Task: estimate the BEEF-vdW result for the (11-20) surface plane of SrGeF6 (strontium hexafluorogermanate) (R-3m, #166) (d_slab = 3.6 Å).
Answer: E_vac − E_CBM 3.44 eV

Q: What does DFT-r2SCAN give for the (001) surface plane of Nb2MgS4 (Pnnm, #58) (d_slab = 6.7 Å)?
A: The E_vac − E_CBM is 4.04 eV.